Task: estimate the r²SCAN result for Cu$_4$KO$_{12}$P$_3$ [P$\bar{1}$, No. 2].
Answer: electron effective mass m$_e$* (8° off the b-axis) 27 m_0

Task: estimate the r²SCAN result for triclinic strontium pyrovanadate.
Answer: electron effective mass m$_e$* (32° off the b-axis) 4.8 m_0 and m$_e$* at 32° from the (100) plane normal 28 m_0